{"formula": "BeCd4Se2Te3", "sg": "Cm", "case": "(010) surface, 6.5 Å film", "xc": "DFT-PBEsol", "E_surf [J/m2]": 0.33}
{"formula": "HfSnO4 (hafnium tin oxide)", "sg": "#65", "case": "(100) surface, 6.8 Å film", "xc": "SevenNet-0+D3(BJ) (machine-learned potential)", "E_surf [J/m2]": 1.06}
{"formula": "FeSi (iron silicide)", "sg": "#194", "case": "(10-10) surface, 4.8 Å film", "xc": "SevenNet-l3i5 (machine-learned potential)", "E_surf [J/m2]": 1.81}
{"formula": "BaSrZr2O6", "sg": "I-42m", "case": "(100) surface, 5.9 Å film", "xc": "DFT-PBE", "E_surf [J/m2]": 0.85}
{"formula": "CsCl-type AuMg (110)", "case": "18.4 Å film", "xc": "DFT-PBEsol", "E_surf [J/m2]": 0.96}
{"formula": "θ-Al2O3 (001)", "sg": "#12", "case": "5.5 Å film", "xc": "MACE-MPA-0+D3(BJ) (machine-learned potential)", "E_surf [J/m2]": 1.23, "measured": "Al2O3 (phase not stated): mean surface energy 0.905 J/m² (polycrystal)"}
{"formula": "Zn2As3I (001)", "sg": "#15", "case": "11.6 Å film", "xc": "DFT-PBE", "E_surf [J/m2]": 0.64}
{"formula": "Co", "sg": "Fm-3m", "case": "(110) surface, 4.9 Å film", "xc": "DFT-PBE", "remark": "doubtful", "E_surf [J/m2]": 2.99, "measured": "Co (Fm-3m): mean surface energy 1.95 J/m² (solid-vapour, near melting point)"}
{"formula": "NaYZnN2 (sodium yttrium zinc nitride)", "sg": "#107", "case": "(100) surface, 7.1 Å film", "xc": "PET-OMAD-S (machine-learned potential)", "E_surf [J/m2]": 1.07}
{"formula": "GaAlNP", "sg": "P3m1", "case": "(11-20) surface, 7.0 Å film", "xc": "DFT (r2SCAN)", "remark": "doubtful: it includes the strain energy of another functional's geometry", "E_surf [J/m2]": 0.51}
{"formula": "AgGaO2 (silver gallium oxide)", "sg": "#156", "case": "(11-20) surface, 6.3 Å film", "xc": "SevenNet-0 (machine-learned potential)", "E_surf [J/m2]": 0.12}
{"formula": "CsRbPt3S4 (cesium rubidium platinum sulfide)", "sg": "#42", "case": "(110) surface, 11.0 Å film", "xc": "DFT-PBEsol", "E_surf [J/m2]": 0.89}
{"formula": "fluorite-type CoSi2 (111)", "case": "12.3 Å film", "xc": "DFT-PBE", "remark": "doubtful: it includes the strain energy of another functional's geometry", "E_surf [J/m2]": 1.47}
{"formula": "antifluorite Li2Se (110)", "case": "4.3 Å film", "xc": "DFT-PBE", "E_surf [J/m2]": 0.40}
{"formula": "HfSiO4", "sg": "F-43m", "case": "(110) surface, 8.7 Å film", "xc": "SevenNet-l3i5 (machine-learned potential)", "E_surf [J/m2]": 1.49}
{"formula": "B2 NiMn", "sg": "Pm-3m", "case": "(110) surface, 6.1 Å film", "xc": "DFT-PBEsol", "E_surf [J/m2]": 2.04}